Computed values

Q: What does r2SCAN give for Mg2Pd8P in P4/mmm?
A: The field gradient Vzz (Mg) is 0.05 ×10²¹ V/m², the field gradient's asymmetry (Mg) is 0.00, the quadrupole coupling size (Mg) is 0.259 MHz, the highest NQR line (Mg) is 0.078 MHz, the field gradient Vzz (P) is 0.69 ×10²¹ V/m² and the field gradient's asymmetry (P) is 0.00.

Q: What does r2SCAN give for CoIr4Ga3 in I4/mmm?
A: The field gradient Vzz (Co) is 0.33 ×10²¹ V/m², the field gradient's asymmetry (Co) is 0.00, the quadrupole coupling size (Co) is 3.30 MHz and the highest NQR line (Co) is 0.708 MHz.